A sheet of Ga6Se5S in Cm (2 layers) was studied in rVV10, where its cleavage energy E_cl equals 0.35 J/m².
S substituting for Se in cubic Na3PSe4 in I-43m (1 in 16) was studied in r²SCAN, where its energy of substitution equals -0.32 eV.
Within SevenNet-l3i5+D3(BJ) (machine-learned potential), Sn3SiGe2N8 in Cm is found to have a mean atomic volume of 11.5 Å^3/atom.
Within GGA-PBEsol, BaSr2Nb2O8 in R3m is found to have a formation enthalpy of -2.97 eV atom⁻¹.
a (11-20)-oriented trigonal HgMg2S4Zn surface in P3m1, No. 156 (slab thickness = 6.0 Å) was studied in r²SCAN, where its CBM depth below vacuum equals 3.58 eV.
A neutral mercury-site vacancy (V_Hg) in monoclinic CsHgNaTe2 in C2/m, No. 12 (30-atom simulation cell) was studied in HSE (remark: doubtful: the cell, or its vacuum, may be too small for this result), where its calculated widest band gap in the vicinity of the Fermi level equals 1.540 eV and its calculated electronic gap between occupied and empty levels equals 1.540 eV.
Within r²SCAN, tetragonal Ag4Ge3Si5Zr4 in I-42m, No. 121 is found to have a theoretical density of 6.879 g cm⁻³, an average nearest-neighbor distance of 2.708 Å, a unit-cell edge length a of 5.403 Å, a lattice parameter c of 19.10 Å, an average distance d_avg from Ge to the 8 nearest atoms of 2.794 Å and an average distance d_avg from Si to the 8 nearest atoms of 2.748 Å.
The (010) surface of Bi2O3 in Pbcn (7.8 Å film) was studied in r²SCAN, where its surface energy γ equals 0.27 J/m².
monoclinic CoMn3P4 in Pm, No. 6 was studied in GGA-PBEsol, where its unit-cell edge length a equals 5.203 Å, its unit-cell edge length b equals 2.941 Å, its lattice parameter c equals 5.782 Å, its theoretical density equals 6.525 g cm⁻³, its average nearest-neighbor distance equals 2.229 Å and its average distance d_avg from Co to the 6 nearest atoms equals 2.272 Å.
Within vdW-DF-cx, neutral boron in an interstitial position (B_i) in cubic BaCa3Pd in Pm-3m, No. 221 (relative to the pure elements, supercell of 40 atoms) (remark: doubtful: it includes the strain energy of another functional's geometry) is found to have a formation energy of 1.37 eV.
YCoGa in P-62m was studied in r²SCAN, where its mean atomic volume equals 17.3 Å^3/atom.
Within DFT-LDA, MgZr2In in P4/mmm is found to have a near-Fermi-level density of states (DOS, window half-width ≈ 0.4 eV) of 0.836 states/eV per atom.